Simulation summary

1. AuCu3As2 [P-4m2]: DFT-PBE DOS within ~0.2 eV of E$_{F}$ 0.345 states/eV per atom
2. NiAs-type titanium monosulfide, +3% axial strain in the [11$\bar{2}$0] direction: LAK (remark: doubtful: the average over energy may be far from the value at the Fermi level itself, and can even change the other way) DOS within ~0.2 eV of E$_{F}$ 0.630 states/eV per atom
3. CoCu$_{2}$Ni [Pmm2, orthorhombic]: DFT (LDA) DOS within ~0.2 eV of E$_{F}$ 1.101 states/eV per atom, ⟨v$_{F}$⟩ 2.401 10⁵ m/s, spin polarisation near the Fermi level -64.19 %, highest spin magnetic moment among all atomic sites 1.640 μB
4. eta-Cu$_{2}$In [P6$_{3}$/mmc, hexagonal], at a pressure of 10 GPa: DFT-PBE DOS within ~0.2 eV of E$_{F}$ 0.167 states/eV per atom
5. CrO$_{6}$Pb$_{2}$Re [Fm$\bar{3}$m, cubic]: DFT-PBEsol (remark: doubtful) DOS within ~0.2 eV of E$_{F}$ 0.232 states/eV per atom, spin polarisation near the Fermi level -97.93 %, highest spin magnetic moment among all atomic sites 2.295 μB
6. trigonal BaSi2 [P-3m1], at 2 GPa: revPBE DOS within ~0.2 eV of E$_{F}$ 0.390 states/eV per atom
7. N$_{3}$NbTiZr [P3m1, trigonal]: DFT-r2SCAN DOS within ~0.2 eV of E$_{F}$ 0.384 states/eV per atom
8. MoReTe$_{4}$ [P$\bar{6}$m2, hexagonal], at a pressure of 2 GPa: DFT (LDA) DOS within ~0.2 eV of E$_{F}$ 0.640 states/eV per atom
9. HgMgTe$_{3}$Zn [P3m1, trigonal]: LDA (VWN) DOS within ~0.2 eV of E$_{F}$ 0.500 states/eV per atom
10. titanium aluminide (TiAl) [P4/nmm, tetragonal]: SCAN DOS within ~0.2 eV of E$_{F}$ 0.922 states/eV per atom, ⟨v$_{F}$⟩ 2.566 10⁵ m/s
11. NbO$_{6}$Sr$_{2}$Ti [P4/mmm, tetragonal], (001) biaxial strain, ε = +0.5%: DFT-PBEsol DOS within ~0.2 eV of E$_{F}$ 0.211 states/eV per atom, E$_{strained}$ − E$_{unstrained}$ 0.771 meV per atom, mean in-plane normal stress in the tension-positive convention 1.988 GPa
12. RhRuAl2 [P4/mmm], on the lattice of RhCoAl2: WC DOS within ~0.2 eV of E$_{F}$ 0.375 states/eV per atom, ⟨v$_{F}$⟩ 6.150 10⁵ m/s
13. C$_{2}$Nb$_{2}$TaV [Cm, monoclinic], uniaxial [100] strain of +3.6%, laterally clamped: DFT-r2SCAN DOS within ~0.2 eV of E$_{F}$ 0.296 states/eV per atom, E$_{strained}$ − E$_{unstrained}$ 17.57 meV per atom, longitudinal stress in uniaxial tension (+) or compression (−) 11.73 GPa
14. AuCu3-type YIn3 [Pm-3m]: LDA (VWN) (remark: doubtful) DOS within ~0.2 eV of E$_{F}$ 0.466 states/eV per atom, ⟨v$_{F}$⟩ 6.412 10⁵ m/s
15. L10 PtNi [P4/mmm], at 8 GPa: DFT-r2SCAN DOS within ~0.2 eV of E$_{F}$ 1.686 states/eV per atom
16. MoSi2-type CuHf$_{2}$: LAK DOS within ~0.2 eV of E$_{F}$ 0.416 states/eV per atom, ⟨v$_{F}$⟩ 4.103 10⁵ m/s
17. In$_{3}$Ni$_{2}$ [P$\bar{3}$m1, trigonal], (11$\bar{2}$0) biaxial strain, ε = +1.5%: DFT (LDA) DOS within ~0.2 eV of E$_{F}$ 0.321 states/eV per atom, mean in-plane normal stress in the tension-positive convention 2.885 GPa
18. AsIPdPt, atomically thin sheet, +1% in-plane biaxial strain: DFT-PBE DOS within ~0.2 eV of E$_{F}$ 0.378 states/eV per atom
19. HfMoS$_{3}$Te [P3m1, trigonal]: rev-vdW-DF2 DOS within ~0.2 eV of E$_{F}$ 0.531 states/eV per atom
20. Pb$_{2}$Th$_{3}$ [P4/mbm, tetragonal]: r²SCAN+SOC DOS within ~0.2 eV of E$_{F}$ 0.896 states/eV per atom
21. Pt$_{3}$SbSnZn$_{3}$ [Pmm2, orthorhombic], (100) biaxial strain, ε = +1.5%: DFT (LDA) DOS within ~0.2 eV of E$_{F}$ 0.287 states/eV per atom
22. YTiO3 [Pm-3m]: PBEsol+U DOS within ~0.2 eV of E$_{F}$ 0.395 states/eV per atom
23. Hf4WSi5 [R-3m]: DFT-r2SCAN (remark: doubtful) DOS within ~0.2 eV of E$_{F}$ 0.211 states/eV per atom
24. β-NiZn [Pm$\bar{3}$m, cubic]: DFT-r2SCAN DOS within ~0.2 eV of E$_{F}$ 0.540 states/eV per atom, ⟨v$_{F}$⟩ 5.220 10⁵ m/s